Simulation summary

gaseous CrI2, name: chromium diiodide; PBE0-D3(BJ)//ωB97X-D3(BJ) (remark: not checked against measurements; an electronic state is unsure; probably a little low, as the bonds to iodine come out too short); anion vertical detachment energy 2.99 eV
the reaction RuCl4(g) + 2 H2(g) → Ru(s) + 4 HCl(g); rev-vdW-DF2 (remark: this method missed its lab check, putting depositions too far uphill); electronic reaction energy -1.92 eV; reaction free energy with each gas at 1 bar (200 °C) -2.53 eV; reaction free energy with each gas at 1 bar (300 °C) -2.66 eV; reaction free energy with each gas at 1 bar (400 °C) -2.79 eV
amorphous HfO2, reaction Hf-O + HF → Hf-F + H-O of one molecule with one Hf-O bond, at one 2.25 Å bond picked as typical, with the attacked Hf bonded to 7 O, and the leaving O to 4 Hf at angles of 94°, 102° and 125° to the bond, before the molecule comes; r2SCAN+rVV10 (remark: a learned potential made the glass); Bader charge of the attacked Hf 2.64 e; Bader charge of the leaving O -1.36 e
gas-phase ion-pair formation e⁻ + ZnH(OiPr) → Zn(OiPr)⁺ + H⁻ + e⁻; r2SCAN-D4//ωB97X-D3(BJ) (remark: not checked against measurements); thermochemical threshold energy at 0 K 10.77 eV
Al(CH₃)₂Cl₂/Al₃Sc(111) with mixed Al/Sc termination; rev-vdW-DF2 (remark: this method missed its lab check; some starts fell apart, so it may be short-lived); formation energy (against Al(s), CH4(g), HCl(g) and H2(g)) -2.65 eV
amorphous SiO₂ with 4.1 OH/nm², reaction O-H* + Hf(MeCp)2Me(OMe) → O-Hf(MeCp)2Me* + MeOH (Hf(MeCp)2Me(OMe) = methoxo(methyl)bis(methylcyclopentadienyl)hafnium) at a full inhibitor layer of butylphosphonic acid (bound by BuPO3H2 + OH* → PC4H10O3* + H2O; 3.4 per nm²), 1.45 nm² supercell, gas pressure 10 Pa; transition-state theory on r2SCAN+rVV10 (remark: not checked against measurements; a higher saddle may lie on the way; a spectator ligand has slipped on or left its metal; an unconfirmed saddle; one patch of a glass that a learned potential made; the slab has a lower form; with estimated vibrations); log10 of the prefactor of the reaction from the adsorbed state in s⁻¹ (250 °C) 10.1; log10 of the rate constant of the reaction from the adsorbed state in s⁻¹ (250 °C) -21.6
BaTiO₃-based perovskite alloy with 1 Y on the Ti sublattice and 1 F on the O sublattice per 8 formula units, lowest-energy configuration found, zero stress, space group P1, pseudocubic axes a ≤ b ≤ c, single-domain response at 0 K and constant strain; DFT-PBEsol (remark: the same calculation in r2SCAN+rVV10 missed its lab check; the cell is polar, so this may be a frozen ferroelectric's response); permittivity between fields of ±1 MV/cm (along a) 37.8; polarization induced by 1 MV/cm (along a, in the stiffer sense) 2.93 μC/cm²; energy density stored at 1 MV/cm (along a, in the stiffer sense) 1.43 J/cm³; polarization induced by 1 MV/cm (along a, in the softer sense) 3.58 μC/cm²; energy density stored at 1 MV/cm (along a, in the softer sense) 1.87 J/cm³
isolated Ru atom on Cu(100) precovered with 1/4 monolayer of S; DFT-PBEsol (remark: not checked against measurements; functionals disagree on its spin; the added element's arrangement is assumed); hopping diffusion barrier in the easiest direction 1.565 eV